Simulation summary

Q: What does RPBE on r2SCAN geometries give for an additional zirconium atom in the amorphous Ta$_{50}$N$_{32}$O$_{18}$ matrix (geometry-optimized from the largest cavities, site average) (remark: the same calculation in r2SCAN missed its lab check; a learned potential made the glass; an estimate, as the glass settled further at some sites; single hops understate the barrier to diffusion)?
A: The solution energy at the easiest hop's saddle (against bulk Zr) is 0.31 eV.

Q: What does r2SCAN+rVV10//rev-vdW-DF2 give for the reaction Cu(C2H5)* + H* → Cu* + C2H6* on Al/Cu-terminated θ-CuAl2(101) (remark: this method puts whole depositions too far uphill)?
A: The reaction energy (each species adsorbed separately) is -0.17 eV.

Task: estimate the r2SCAN ΔSCF on r2SCAN+rVV10 geometries result for an N atom (bonded to 2 C and Hf) of intact adsorbed Hf(NEt2)4 on Mo(110) (clean surface) (θ = 0.65 nm⁻²) (remark: not checked against measurements; the hole is probably overscreened in this small cell; a charge-transfer final state, so the main line may lie higher).
Answer: core-level N 1s binding-energy shift (relative to N bonded to 2 C and Hf in gaseous Hf(NEt2)4, after adding the adsorbate-free surface's work function) 0.07 eV and final-state (screening) part of the N 1s shift (relative to N bonded to 2 C and Hf in gaseous Hf(NEt2)4, after adding the adsorbate-free surface's work function) -1.54 eV

Q: What does HSE06 on r2SCAN geometries give for a Ga atom (bonded to 4 O; to 5 O without the defect; 2.36 Å from the defect) at an O vacancy holding two H (charge 0; as two H on metals; the missing O was bonded to 1 In and 2 Ga; nearest metals Ga at 2.0 Å, In at 2.0 Å, Ga at 2.4 Å, Ga at 3.0 Å and Ga at 3.2 Å) in amorphous In-Ga-O with In:Ga = 1:5 (remark: such values missed their lab check; a learned potential made the glass)?
A: The quadrupole coupling C_Q of ⁷¹Ga is 42.8 MHz.

Task: estimate the r2SCAN+rVV10//rev-vdW-DF2 result for Ru(CH$_{2}$CHCHCH$_{2}$)(ads) on O-precovered Ru(10$\bar{1}$5) with an O areal density of 8.9 × 10^14 cm⁻² (lateral cell area: 1.35 nm²) (remark: the same calculation in rev-vdW-DF2 missed its lab check on clean surfaces; the layer rearranges into a higher form than its reference, and a lower one may exist; the search may have missed a lower arrangement of the layer).
Answer: formation energy (against Ru(s), CH4(g) and H2(g)) 3.95 eV

Q: What does HISS give for a fluorine substitutional on oxygen adjacent to a hydrogen interstitial defect in ordered Hf$_{0.5}$Zr$_{0.5}$O$_{2}$ [No. 7] (1Hf+2Zr-coordinated O site (mean 2.11 Å), net spin polarization 1 μB in the -1 charge state and 0 μB in the -2 charge state) (remark: one charge is never the lowest (negative U); such values missed their lab check)?
A: The vertical photoionization energy (electron release from charge -2) is 2.18 eV.

Task: estimate the r2SCAN+rVV10 result for a short-circuited WN(0001)/Al$_{0.86}$B$_{0.14}$N(0001)/WN(0001) capacitor with a wurtzite film and W-terminated electrodes (8 cation planes thick, ordered alloy with zigzag chains of the rarer cation, NiAs-type WN strained to fit the film, single domain, planes counted from the interface that the polarization points away from) (remark: not checked against measurements; the electrode is strained by up to 5.5%; an interface reacted).
Answer: out-of-plane polar cation-anion offset in cation plane 1 0.61 Å, out-of-plane polar cation-anion offset in cation plane 2 0.56 Å, out-of-plane polar cation-anion offset in cation plane 3 0.56 Å, out-of-plane polar cation-anion offset in cation plane 4 0.56 Å, out-of-plane polar cation-anion offset in cation plane 5 0.56 Å and out-of-plane polar cation-anion offset in cation plane 6 0.57 Å

Q: What does HSE06-D3(BJ)//r2SCAN+rVV10 give for the ligand transfer F* + Htfac → tfac* + HF (tfac = trifluoroacetylacetonate), which hands tfac to a top Li atom (originally bonded to 5 F) on LiF (100) surface (A = 1.18 nm² per surface cell) (remark: r2SCAN+rVV10 missed its lab check on barriers; a higher saddle may lie on the way; a lower path may exist; includes a rearrangement after desorption; the barrier may be largely the molecule's release from another site; the saddle may be that of another motion)?
A: The overall barrier (largest rise from any state to a later one, desorption included) is 1.92 eV.